First-principles data

Q: What does LDA give for a (101)-oriented BaFe2Si2 surface (I4/mmm) (15.2 Å film) (remark: doubtful)?
A: The workfunction is 3.49 eV.

Task: estimate the r²SCAN+rVV10 result for a (010)-oriented Ni3Sb2As2 surface (P21/c) (12.7 Å film).
Answer: workfunction 4.86 eV

Q: What does r²SCAN+SOC give for the (001) surface of PdSbF6 (Fm-3m) (12.5 Å film)?
A: The workfunction is 6.45 eV.

Task: estimate the LDA result for a (110)-oriented VSnO4 surface (I41md) (9.2 Å film).
Answer: workfunction 5.76 eV

Q: What does r²SCAN give for a (110)-oriented Hf5Se4 surface (I4/m) (14.6 Å film)?
A: The workfunction is 3.41 eV.

Task: estimate the GGA-PBEsol result for the (101) surface of YGa6 (P4/nbm) (11.6 Å film).
Answer: workfunction 4.11 eV

Task: estimate the HSEsol result for a (010)-oriented NbSi2C3 surface (Imm2) (9.7 Å film).
Answer: workfunction 5.61 eV

Task: estimate the r²SCAN+rVV10 result for a (100)-oriented Ru3CoAl4 surface (I4/mmm) (4.2 Å film).
Answer: workfunction 4.75 eV